Simulation summary

* V4Cr3Ru (Pmmm): r2SCAN meta-GGA lattice constant a 2.916 Å, lattice constant b 4.155 Å, lattice constant c 8.220 Å